Q: What does HISS give for a molecule of O₂ occupying an interstice of a low-density amorphous InGaZnO₄ network (mass density 4.75 g/cm³) (site bordering a void, geometry at charge 0: spin-triplet O₂, both O atoms without metal bonds) (remark: a learned potential made the glass; not checked against measurements, and a related check on crystals missed; one site in one model; includes a lasting rearrangement of the glass)?
A: The effective U of the defect is 0.88 eV.